Cd at the fcc Al Σ5 (210)[001] symmetric tilt GB, replacing aluminum 2.0 Å from the grain-boundary plane, one solute atom for every 0.89 nm² by r2SCAN (remark: this method missed its lab check) → energy change on moving the solute from a substitutional site in bulk Al to the segregation site -0.33 eV